- Cd2SSe (I-42d): r2SCAN meta-GGA (remark: without LO-TO splitting) highest phonon wavenumber at q = 0 (without LO–TO splitting) 275 cm-1
- CaPtSn (#129): r2SCAN meta-GGA (remark: without LO-TO splitting) highest phonon wavenumber at q = 0 (without LO–TO splitting) 199 cm-1